Computed values

With HSE06 on r²SCAN geometries, we obtain for an O atom (bonded to 4 Zn at 1.94 to 2.05 Å) in amorphous In-Zn oxide (In:Zn = 1:3) (defect-free, quenched sample 7) (remark: such values missed their lab check; a learned potential made the glass) a C_Q (e²qQ/h) of ¹⁷O of 2.18 MHz.
With r2SCAN, we obtain for oxygen replacing fluorine in fluorite calcium fluoride (charge -1, Td symmetry, local vibrational mode: the only one, 3-fold degenerate) a fraction of the mode's kinetic energy localized on the defect's O atom of 0.65, a fraction of the mode's kinetic energy on a Ca atom 2.21 Å from the defect's O atom (larger fraction of 2 such atoms) of 0.03, a fraction of the mode's kinetic energy on a Ca atom 2.22 Å from the defect's O atom (larger fraction of 2 such atoms) of 0.02, a lower of the kinetic energy distribution (KED) fractions for the 2 calcium atoms 2.22 Å from the defect's oxygen of 0.02 and a lower of the kinetic energy distribution (KED) fractions for the 2 calcium atoms 2.21 Å from the defect's oxygen of 0.02.
With RPBE, we obtain for Mg_2/θ-TaN(0001) with 1 ML NH occupying the next N sites (lowest form found, unreacted with the surface) (remark: the same calculation in r2SCAN+rVV10 missed its lab check; an idealized termination) an average adatom–adatom binding energy per atom of the cluster, isolated-adatom reference (positive = attractive) of -0.05 eV, an adatom detachment energy (one atom, final state an isolated adatom) of -0.11 eV, a formation energy per atom with respect to bulk metal of 0.34 eV and a cohesive energy per atom of the adsorbed cluster, including its bonding to the surface, vs. free atoms (positive = bound) of 0.99 eV.
Calculations on the reaction O-GaEt2* + O3 → O-GaEt(CH2CH2-OOOH)* (oxidant's insertion; following O-H* + GaEt3 → O-GaEt2* + C2H6; the grafted Ga is bonded to one O and one OH of the surface) on alpha-cristobalite SiO$_2$ (101) surface, single silanol coverage 4.9 /nm² (1.63 nm² cell) with transition-state theory on HSE06-D3(BJ)//r²SCAN+rVV10 (remark: not checked against measurements; a higher saddle may lie on the way; a lower path may exist; one determinant describes ozone poorly) yield a log10 of the rate in s⁻¹ per unoccupied site for gas-phase reactant at 1 Torr crossing the barrier at 200 °C of 1.7, a log10 of the rate in s⁻¹ per unoccupied site for gas-phase reactant at 1 Torr crossing the barrier at 300 °C of 1.8 and a log10 of the rate in s⁻¹ per unoccupied site for gas-phase reactant at 1 Torr crossing the barrier at 400 °C of 1.8.
Calculations on Ta at the coincidence interface of W(001) with TiN(001) (one solute atom per 0.80 nm², matched at 8:9 surface cells, rotated by 45°, TiN strained by -0.2% and -0.2%) with PBEsol (remark: the same calculation in r2SCAN missed its lab check; an idealized interface, with no sites tried inside the TiN) yield a change in Griffith work of interfacial separation per solute atom (Rice-Wang, negative if embrittling), solute on the tungsten fracture surface of -0.38 eV.
Calculations on a surface Hf atom (bonded to 6 O, and to N of the adsorbate; 3.0 Å below the adsorbate-free surface's top heavy atom) beside intact adsorbed Al(NMe2)3 on amorphous HfO2 with 6.7 OH per nm² (coverage 0.84 per nm²) with r²SCAN ΔSCF on r²SCAN+rVV10 geometries (remark: its lab check passed, but had no case like this; one small patch, and a learned potential made the glass; its calibration, in a metal, may not carry over; at best metastable, as a reacted form is lower; less sure for a transition metal in a compound) yield an E$_B$(Hf 4f7/2) (adsorbate-free surface E$_{vac}$ = 0, calibrated to one experimental line) of 20.90 eV.
Calculations on an O atom (bonded to 3 In and 1 Ga; 3.69 Å from the defect) at interstitial H (charge +1; as a hydroxyl; nearest metals Zn at 2.5 Å, In at 2.5 Å, Ga at 2.7 Å, In at 2.7 Å and In at 2.9 Å) in amorphous In-Ga-Zn-O (In:Ga:Zn = 2:1:1) with r2SCAN (remark: not checked against measurements; a learned potential made the glass; includes a lasting rearrangement of the glass; without the cell's charged background, about 0.2 eV higher per unit of positive charge; with the core hole its sign may differ) yield an O 1s binding energy shift without final-state effects, relative to the O average in the defect-free film of 0.28 eV and an O 1s binding energy shift in the initial-state approximation, relative to the same atom without the defect of 0.08 eV.
With RPBE//r²SCAN+rVV10, we obtain for the reaction WF5* → WF4* + F* (further dissociation; following WF6 → WF5* + F*; the grafted W is bonded to three N of the surface) on bare β-Si$_3$N$_4$(0001) surface (1.50 nm² cell) (remark: not checked against measurements; the starting surface has a lower form) a ΔE$_{rxn}$ of -1.88 eV and a ΔE to the best-site product found of -2.06 eV.
With r2SCAN, we obtain for the Co_Al substitutional defect at the Al$_3$Sc(111)/Ru(0001) coincidence-lattice interface (substituting on the most compressed Al site, one solute atom per 0.87 nm², matched at 3:13 surface cells, rotated by 16.1°, Ru strained by 2.7% and 2.7%) (remark: not checked against measurements; an idealized interface, with no sites tried inside the Ru) an E$_{seg}$ relative to a substitutional site in bulk Al$_3$Sc (negative if bound) of 0.31 eV.
Calculations on a bilayer of BiTeBr (Te-Bi-Br from the bottom) midway between AbC AcB and AbC BaC stacking (sites lettered from the bottom, anions in capitals) with HSE06-D3(BJ) on r²SCAN+rVV10 geometries (remark: not checked against measurements) yield an electrostatic potential difference (vacuum above minus vacuum below) of -1712.1 mV.
Calculations on Co diffusion along the coincidence interface of Ru(0001) with Si-terminated 3C-SiC(111) (matched at 4:3 surface cells, rotated by 30°, SiC strained by 1.4% and 1.4%) with PBEsol (remark: the same calculation in r2SCAN missed its lab check; an idealized interface) yield a ΔE$_{sub}$ of Co relative to the most stable Co state there of 0.00 eV, an energy of the Co_Ru–V_Ru pair relative to the most stable Co state there of 1.99 eV and an energy difference between the Co interstitial or interstitialcy and the most stable state of Co there of 2.08 eV.
Calculations on an O atom (bonded to 2 In and 2 Zn; to 2 In and 1 Zn without the defect; 3.17 Å from the defect) at an O vacancy holding one H (charge -1; as H on metal; the missing O was bonded to 1 In, 1 Ga and 2 Zn; nearest metals In at 1.6 Å, Ga at 1.6 Å, Zn at 2.5 Å, Ga at 2.9 Å and Zn at 2.9 Å) in amorphous In-Ga-Zn-O (In:Ga:Zn = 1:1:2) with r2SCAN (remark: not checked against measurements; a learned potential made the glass; metals trap two of the electrons, and in HSE06 such forms are almost never as stable as charge +1; without the cell's charged background, about 0.2 eV higher per unit of positive charge; with the core hole its sign may differ) yield an O 1s binding energy shift without final-state effects, relative to the O average in the defect-free film of -0.57 eV and an O 1s binding energy shift in the initial-state approximation, relative to the same atom without the defect of 0.36 eV.